Simulation summary

HSE06 ΔSCF on r2SCAN geometries predicts that Os on Ti's site in tetragonal SrTiO3 (I4/mcm) (charge +4, atom: Ti with 6 O at 1.92 to 2.01 Å, 5.5 Å from the defect) (remark: such values missed their lab check, which had only other elements) has a Ti 2p core-level shift relative to the perfect crystal of 0.13 eV.

HSE06 ΔSCF on r2SCAN geometries gives N_O–Ti_Zr in monoclinic zirconium oxide (No. 14) (charge -1, on the O site with 4 Zr at 2.15 to 2.27 Å, atom: Ti with 1 N at 1.94 Å and 6 O at 1.96 to 2.39 Å, part of the defect) (remark: such values missed their lab check, which had only other elements) a ΔE_B(Ti 2p) relative to Ti_Zr (q = 0) of -0.97 eV.

r2SCAN ΔSCF gives Tiᵢ in baddeleyite-type hafnium dioxide (charge 0, atom: Ti with 6 O at 2.05 to 2.62 Å and 3 Hf at 2.49 to 2.84 Å, part of the defect) (remark: such values missed their lab check, which had only other elements; the ground state's spin is unsure) a ΔE_B(Ti 2p) relative to Ti_Hf (q = 0) of -5.66 eV, an initial-state Ti 2p binding-energy shift with respect to the Ti_Hf defect with charge 0 of -4.97 eV and a core-hole screening contribution to the Ti 2p binding-energy shift with respect to substitutional Ti_Hf with charge 0 of -0.69 eV.

r2SCAN ΔSCF predicts that Rh on Ti's site in rutile TiO2 (P42/mnm) (charge -1, atom: Ti with 6 O at 1.89 to 2.01 Å, 2.9 Å from the defect) (remark: such values missed their lab check, which had only other elements) has a Ti 2p core-level shift relative to the perfect crystal of -0.28 eV, an initial-state term of ΔE_B(Ti 2p) (defective minus perfect crystal) of -0.13 eV and a final-state relaxation contribution to the Ti 2p BE shift from the perfect-lattice value of -0.15 eV.

r2SCAN ΔSCF predicts that a Ti atom (bonded to 5 N at 2.05 to 2.13 Å; 2.2 Å from the defect's centre; 4.2 Å into the electrode from the electrode's outer plane against the amorphous HfO2) at an N vacancy (4.2 Å into the electrode from the electrode's outer plane against the amorphous HfO2) in a stack of amorphous HfO2 and amorphous SiO2 between TiN(001) electrodes with 1.7 more O per nm² (remark: atoms' shifts narrowly missed their lab check; one small model of the interface; the stack has a lower, rebuilt form) has a Ti 2p binding energy shift with respect to the same atom without the defect of -0.28 eV.

LAK ΔSCF on r2SCAN geometries gives a Ti atom (bonded to 5 N at 2.04 to 2.15 Å and 1 O at 2.23 Å; bonded to the added O; 2.3 Å into the electrode from the electrode's outer plane that the polarization points towards) at O on N's site (3.5 Å into the electrode from the electrode's outer plane that the polarization points towards) in a stack of orthorhombic Hf₀.₅Zr₀.₅O₂ slab between the (111) surfaces of two TiN electrodes, with a further 5.6 O atoms per square nanometre (remark: atoms' shifts narrowly missed their lab check; one small model of the interface; the oxide has a head-to-head domain wall) a Ti 2p binding energy shift with respect to the same atom without the defect of -0.08 eV.

HSE06 ΔSCF on r2SCAN geometries gives Ti_Si–Hᵢ in 4H-carborundum (4H polytype, charge +1, on the Si site with 4 C at 1.88 to 1.89 Å, atom: Ti with 1 H at 1.88 Å, 4 C at 1.96 to 2.15 Å and 3 Si at 2.56 to 2.57 Å, part of the defect) (remark: such values missed their lab check, which had only other elements) a ΔE_B(Ti 2p) relative to Ti_Si (q = 0) of 0.31 eV.

PBEsol ΔSCF on r2SCAN geometries gives a Ti atom (bonded to 2 C at 2.02 Å, 1 F at 2.14 Å and 2 Al at 2.77 to 2.88 Å; bonded to the added F; 2.1 Å into the electrode from the electrode's other outer plane) at interstitial F (4.1 Å into the electrode from the electrode's outer plane) in a stack of (001)-oriented monoclinic HfO₂ between (001)-oriented Ti₃AlC electrodes (remark: atoms' shifts narrowly missed their lab check; one small model of the interface; the stack's own moments are left out) a Ti 2p binding energy shift with respect to the same atom without the defect of 0.23 eV, a Ti 2p ΔBE, initial-state part (with defect minus without, same atom) of 0.28 eV and a screening part of the defect-induced Ti 2p core-level shift (same atom, with vs. without the defect) of -0.05 eV.

r2SCAN ΔSCF predicts that a Ti atom (bonded to 4 N at 2.02 to 2.10 Å and 1 O at 2.35 Å; 2.2 Å from the defect's centre; in the electrode's outer plane) at an N vacancy (in the electrode's outer plane) in a stack of TiN(001)/m-HfO₂(010)/TiN(001) stack (remark: atoms' shifts narrowly missed their lab check; one small model of the interface; the stack has a lower, rebuilt form) has a Ti 2p binding energy shift with respect to the same atom without the defect of -0.28 eV.